| Formula | Space group | Functional | Weight loss as iodine in the first decomposition step [%] |
|---|---|---|---|
| orthorhombic CaSrI3 | Cmc21, No. 36 | r2SCAN+rVV10 | 25.0 |
| PtIn2I8 | C2/m | r2SCAN+rVV10 | 26.4 |